Simulation summary

| compound | symmetry | system | method | nearest-neighbor distance averaged over all atoms [angstrom] | film thickness (nucleus to nucleus) [angstrom] | shortest interatomic distance [angstrom] |
|---|---|---|---|---|---|---|
| titanium monosilicide | Cmmm, #65 | (010) slab, film 8.1 angstroms in thickness | LDA | 2.601 | 6.082 | 2.600 |